DFT results

full-Heusler Co2FeAl(100) contact to orthorhombic SrBi2Ta2O9(100) by r²SCAN+rVV10 with HSE06 band edges (remark: this method failed a lab check: a barrier's change between two metals on one substrate) → φ_Bn 1.22 eV, φ_Bp 2.51 eV
cubic Si(110)/cubic GaAs(110) junction by HSE06 (remark: this method missed its lab check) → conduction band offset of the film with respect to the substrate -0.48 eV; vs experimental value: the interface of Si with GaAs: conduction band offset = 0.19 eV (in size, (110) face, amorphous Si on GaAs(110), photoemission)
cubic ZrN(100) deposited on monoclinic HfO2(11-1) by r²SCAN+rVV10 → shortest film–substrate distance 2.10 Å, interface dipole Δ -0.73 eV
tetragonal MgSiAs2(110) deposited on tetragonal ZnGeAs2(110), coincidence cell 2 by r²SCAN+rVV10 → ideal work of adhesion 1.01 J m-2, shortest cross-interface distance d_min 2.36 Å, interface dipole Δ -0.25 eV
Pt3Sn(111) on Al2O3(100) (β-gallia structure) by r²SCAN+rVV10 → interfacial separation 2.89 Å
crystalline IrTc deposited on a-Al2O3, with 4.5 interfacial O atoms per nm² by r²SCAN with HSE06 band edges (remark: a learned potential made the glass; doubtful) → φ_Bp 3.199 eV
tetragonal AlInP2(100) [zincblende (110)]/tetragonal Cu2S(100) junction by r²SCAN+rVV10 with HSE06 band edges → valence band offset of the film with respect to the substrate 0.02 eV, conduction band offset of the film with respect to the substrate 0.89 eV
monoclinic Nb2Se3(10-1) deposited on cubic TiNiSn(110) by r²SCAN+rVV10 → shortest film–substrate distance 2.29 Å, interface dipole Δ 0.60 eV